Al5 Nb1 Ni2 in I4/mmm; DFT (r2SCAN); formation energy from the elements -0.6 eV per atom
Ag2 Mg1 Se2 Sn1 Te2 in C2; DFT (PBEsol); formation energy from the elements -0.3 eV per atom
Pd6 Sc1 Ta1 in Amm2; optPBE-vdW (remark: doubtful: it includes the strain energy of another functional's geometry); formation energy from the elements -0.7 eV per atom
C16Cl8N2 in P-1; optB86b-vdW (remark: doubtful: it includes the strain energy of another functional's geometry); formation energy from the elements 0.1 eV per atom